At the rev-vdW-DF2 level, Si in place of one Co atom 1.9 Å below the ferromagnetic Co(0001) surface (remark: this method missed its lab check on pure metals) shows an energy to replace one cobalt atom with silicon, using solid silicon and ferromagnetic solid cobalt as reservoirs of -0.81 eV and a segregation energy E_seg with respect to the same type of site at a depth of 4.0 Å (negative if this site is favoured) of 0.14 eV. At the RPBE//rev-vdW-DF2 level, N(CH3)2 adlayer on Si-terminated CoSi2(111) (1.12 nm² cell) (remark: not checked against measurements) shows an average formation energy per adsorbate at a coverage of 0.9 nm⁻², relative to gas-phase CH4, NH3 and H2 of 2.14 eV, an average formation energy per adsorbate at a coverage of 1.8 nm⁻², relative to gas-phase CH4, NH3 and H2 of 2.20 eV, an average formation energy per adsorbate at a coverage of 2.7 nm⁻², relative to gas-phase CH4, NH3 and H2 of 2.26 eV, an average formation energy per adsorbate at a coverage of 3.6 nm⁻², relative to gas-phase CH4, NH3 and H2 of 2.39 eV, an average formation energy per adsorbate at a coverage of 4.5 nm⁻², relative to gas-phase CH4, NH3 and H2 of 2.58 eV and an average formation energy per adsorbate at a coverage of 5.4 nm⁻², relative to gas-phase CH4, NH3 and H2 of 2.88 eV. According to r²SCAN, cubic RuAl [Pm-3m] (in shear on (110) along [001], other stresses relaxed) (remark: this method missed its lab check; run without spin, though a magnetic state lies lower at the highest stress; in r2SCAN an instability sets in before the peak) has an ideal shear strength (ISS) taken as the first peak in true stress of 18.7 GPa and a normalized ideal shear strength τ_max/G of 0.140. At the ωB97M-V//ωB97X-D3(BJ) level, dissociative electron attachment to gas-phase OCH2CF3 yielding CF3CHO⁻ + H (parent molecule: 2,2,2-trifluoroethoxyl radical) (remark: not checked against measurements) shows an E_th (thermochemical, 0 K) of 0.56 eV. At the r²SCAN level, substitutional Li in diamond-cubic Ge (charge -3, Li relaxed off the site, like an interstitial beside a vacancy) (remark: rough, as its electronic state depends on the k-points) shows a distance of the lithium atom from its nominal lattice position of 4.53 Å. According to optB88-vdW//rev-vdW-DF2, *SiBr2N(CH3)2 → *SiBrN(CH3)2 + *Br on t-WSi2(112) (tetragonal phase, Si-terminated) (remark: the same calculation in rev-vdW-DF2 missed its lab check) has an activation energy (E_a) relative to the adsorbed reactant state of 0.13 eV. At the scalar-relativistic r2SCAN level, an isolated pair of neutral Sc and Ga atoms (lowest electronic state found, spin-unrestricted) (remark: spin-contaminated, so the true ground state's may differ) shows a number of spin-up minus spin-down electrons with the atoms 0.3 Å apart of 2 and a number of spin-up minus spin-down electrons with the atoms 2.4 Å apart of 2. According to RPBE + transition-state theory with r2SCAN vibrations, a Sc vacancy in orthorhombic ScSi [Cmcm] (remark: the same calculation in r2SCAN missed its lab check on diffusion in compounds) has a log10 of the defect diffusion coefficient along the b axis in cm²/s at 300 °C of -23.6. According to a collision-limit estimate on ωB97M(2)//PBE0-D3(BJ), the gas-phase reaction InCl2(NCO) → InCl2 + NCO (remark: not checked against measurements) has an upper-bound log10 k(p→∞) at 200 °C, with k in s⁻¹ of -20.2, an upper-bound log10 k(p→∞) at 300 °C, with k in s⁻¹ of -13.5 and an upper-bound log10 k(p→∞) at 400 °C, with k in s⁻¹ of -8.7. At the PBEsol level, cubic LaIrSi [P2_13] (r2SCAN structure) shows a ρ₀λ product (constant mean free path approximation) of 33.7 ×10⁻¹⁶ Ω m². According to LAK on r2SCAN geometries, an O atom (bonded to 2 In and 2 Zn at 1.91 to 2.18 Å) in In-Zn-O in the amorphous phase (In:Zn at. ratio 1:1) (defect-free, quenched sample 2) (remark: such values missed their lab check; a learned potential made the glass) has a C_Q (e²qQ/h) of ¹⁷O of 1.39 MHz. At the r2SCAN+rVV10 level, the reaction [C5H13O2Si]* + Ru(tmm)(CO)3 → [C5H13O2Si]Ru(tmm)(CO)2* + CO (Ru(tmm)(CO)3 = tricarbonyl(trimethylenemethane)ruthenium) at a full inhibitor layer of trimethoxy(propyl)silane (bound by Si(nPr)(OMe)3 → SiC5H13O2* + CH2O* + ½ H2; 2.0 per nm²) on bare (110) face of tungsten (1.48 nm² cell) (remark: not checked against measurements) shows a reaction energy before product desorption, relative to the separated reactants of 1.13 eV.